{"formula": "Si", "case": "Zn_Si-O_i pair, charge -1, spin 1/2, about Cs symmetry, nucleus: O with 2 Si at 1.63 Å, part of the defect, 1.63 Å from the atom with the most spin", "xc": "hybrid DFT (HSE06)", "principal ¹⁷O hyperfine value (smallest in size) [MHz]": -29.3, "principal ¹⁷O hyperfine value (middle in size) [MHz]": -29.9, "principal ¹⁷O hyperfine value (largest in size) [MHz]": -48.8, "core-polarization part of the isotropic ¹⁷O hyperfine coupling [MHz]": 4.75}
{"formula": "alpha-quartz SiO2", "sg": "P3_221, no. 154", "case": "B_Si-C_O pair, charge 0, spin 1/2, about C1 symmetry, nucleus: O with 2 Si at 1.61 to 1.62 Å, 2.79 Å from the atom with the most spin", "xc": "hybrid DFT (HSE06)", "principal ¹⁷O hyperfine value (smallest in size) [MHz]": -2.95, "principal ¹⁷O hyperfine value (middle in size) [MHz]": -2.99, "principal ¹⁷O hyperfine value (largest in size) [MHz]": -10.9, "core-polarization part of the isotropic ¹⁷O hyperfine coupling [MHz]": 1.78}
{"formula": "monoclinic ZrO2", "sg": "P21/c", "case": "interstitial N, charge -2, spin 1/2, about C1 symmetry, nucleus: O with 3 Zr at 2.05 to 2.19 Å and 1 N at 2.20 Å, 2.2 Å from the atom with the most spin", "xc": "hybrid DFT (HSE06)", "remark": "this charge is never the stable one", "principal ¹⁷O hyperfine value (smallest in size) [MHz]": -15.2, "principal ¹⁷O hyperfine value (middle in size) [MHz]": -15.6, "principal ¹⁷O hyperfine value (largest in size) [MHz]": -103, "core-polarization part of the isotropic ¹⁷O hyperfine coupling [MHz]": 25.2}
{"formula": "monoclinic Ga2O3", "case": "Vac_Ga center, charge +2, spin 3/2, on the Ga site with 4 O at a mean 1.84 Å, about C1 symmetry, nucleus: O with 1 O at 1.31 Å and 2 Ga at 2.01 to 2.22 Å, 5.48 Å from the atom with the most spin", "xc": "hybrid DFT (HSE06)", "remark": "a lower, rearranged state exists; the state is in doubt; the ground state is unsure", "principal ¹⁷O hyperfine value (smallest in size) [MHz]": 7.85, "principal ¹⁷O hyperfine value (middle in size) [MHz]": 9.75, "principal ¹⁷O hyperfine value (largest in size) [MHz]": -54.0, "core-polarization part of the isotropic ¹⁷O hyperfine coupling [MHz]": 17.1}
{"formula": "monoclinic HfO2", "case": "Vac_O-Vac_O pair, charge -3, spin 1/2, on the O site with 4 Hf at a mean 2.20 Å and the O site with 4 Hf at a mean 2.20 Å, about Ci symmetry, nucleus: O with 3 Hf at 2.03 to 2.15 Å, 3.58 Å from the atom with the most spin, mean of 2 alike", "xc": "hybrid DFT (HSE06)", "principal ¹⁷O hyperfine value (smallest in size) [MHz]": -2.71, "principal ¹⁷O hyperfine value (middle in size) [MHz]": -2.82, "principal ¹⁷O hyperfine value (largest in size) [MHz]": -4.93, "core-polarization part of the isotropic ¹⁷O hyperfine coupling [MHz]": 0.37}
{"formula": "ZnO", "case": "Co_Zn center, charge 0, spin 3/2, about C3v symmetry, nucleus: O with 4 Zn at 1.97 to 1.98 Å, 4.98 Å from the atom with the most spin, mean of 9 alike", "xc": "hybrid DFT (HSE06)", "principal ¹⁷O hyperfine value (smallest in size) [MHz]": -0.25, "principal ¹⁷O hyperfine value (middle in size) [MHz]": -0.26, "principal ¹⁷O hyperfine value (largest in size) [MHz]": -0.69, "core-polarization part of the isotropic ¹⁷O hyperfine coupling [MHz]": 0.05}
{"formula": "α-Al2O3", "sg": "R-3c, no. 167", "case": "In_Al center, charge +1, spin 1/2, about C1 symmetry, nucleus: O with 3 Al at 1.88 to 1.97 Å and 1 In at 2.16 Å, 2.71 Å from the atom with the most spin", "xc": "hybrid DFT (HSE06)", "principal ¹⁷O hyperfine value (smallest in size) [MHz]": 2.67, "principal ¹⁷O hyperfine value (middle in size) [MHz]": 2.83, "principal ¹⁷O hyperfine value (largest in size) [MHz]": -9.51, "core-polarization part of the isotropic ¹⁷O hyperfine coupling [MHz]": 3.24}
{"formula": "HfZrO4", "sg": "Pc", "case": "Ge on Hf's site, polar orthorhombic phase, Hf and Zr in alternate (001) planes, charge -1, spin 1/2, about C1 symmetry, nucleus: O with 2 Zr at 2.12 to 2.19 Å, 1 Hf at 2.20 Å and 1 Ge at 2.31 Å, 2.31 Å from the atom with the most spin", "xc": "hybrid DFT (HSE06)", "remark": "this charge is never the stable one", "principal ¹⁷O hyperfine value (smallest in size) [MHz]": -63.7, "principal ¹⁷O hyperfine value (middle in size) [MHz]": -63.7, "principal ¹⁷O hyperfine value (largest in size) [MHz]": -103, "core-polarization part of the isotropic ¹⁷O hyperfine coupling [MHz]": 9.94}
{"formula": "HfSiO4", "sg": "I41/amd", "case": "vacancy of Hf next to a vacancy of O, charge -3, spin 1/2, about Cs symmetry, nucleus: O with 1 Si at 1.63 Å and 2 Hf at 2.12 to 2.29 Å, 3.31 Å from the atom with the most spin, mean of 2 alike", "xc": "hybrid DFT (HSE06)", "principal ¹⁷O hyperfine value (smallest in size) [MHz]": -1.46, "principal ¹⁷O hyperfine value (middle in size) [MHz]": -1.60, "principal ¹⁷O hyperfine value (largest in size) [MHz]": -5.33, "core-polarization part of the isotropic ¹⁷O hyperfine coupling [MHz]": 0.79}
{"formula": "rutile TiO2", "sg": "P4_2/mnm, no. 136", "case": "W_Ti center, charge +1, spin 1/2, about D2h symmetry, nucleus: O with 3 Ti at 1.94 to 1.99 Å, 3.49 Å from the atom with the most spin, mean of 4 alike", "xc": "hybrid DFT (HSE06)", "principal ¹⁷O hyperfine value (smallest in size) [MHz]": -0.02, "principal ¹⁷O hyperfine value (middle in size) [MHz]": -0.24, "principal ¹⁷O hyperfine value (largest in size) [MHz]": -0.75, "core-polarization part of the isotropic ¹⁷O hyperfine coupling [MHz]": -0.14}
{"formula": "InGaZnO4", "sg": "P2/m, no. 10", "case": "Ga_i center, Ga and Zn ordered in rows, charge +2, spin 1/2, about Cs symmetry, nucleus: O with 2 Ga at 1.93 to 2.03 Å and 2 In at 2.27 Å, 3.07 Å from the atom with the most spin", "xc": "hybrid DFT (HSE06)", "remark": "this charge is never the stable one", "principal ¹⁷O hyperfine value (smallest in size) [MHz]": -70.9, "principal ¹⁷O hyperfine value (middle in size) [MHz]": -71.0, "principal ¹⁷O hyperfine value (largest in size) [MHz]": -103, "core-polarization part of the isotropic ¹⁷O hyperfine coupling [MHz]": 7.37}